DFT results

Crystal  Space group  Functional  Result
In2SnO2  I4/mmm  r2SCAN+rVV10  average volume per atom 20 Å³/atom
Ca4SiO2  No. 12  r2SCAN  average volume per atom 19 Å³/atom
RuCu3Si3  No. 11  r2SCAN  formation energy -0.1 eV atom⁻¹
Be2GeON2  No. 5  r2SCAN  magnetic moment 0.0 μ_B/atom
CoRhZrTe6  No. 11  r2SCAN+rVV10  crystal density 7.36 g/cm³; ΔE vs. competing phases 34 meV atom⁻¹; cohesive energy per atom 4.08 eV atom⁻¹; DOS at EF 0.28 per eV per atom
In2WO3  Pmmm  r2SCAN  magnetic moment 0.0 μ_B/atom
Hf2TeO6  No. 14  r2SCAN+rVV10  average volume per atom 12 Å³/atom
Ga2GeSb  P-3m1  r2SCAN+rVV10  average volume per atom 24 Å³/atom